First-principles data

According to HSE, vanadium incorporated on the In sublattice in orthorhombic InSbS₃ (Pnma, no. 62) has an emission width at 300 K (hole capture at charge -1) of 0.33 eV.